First-principles data

With r2SCAN, we obtain for monoclinic Ga$_{3}$Au$_{8}$La$_{3}$ [C2/m] an E$_{form}$ of -0.73 eV/atom.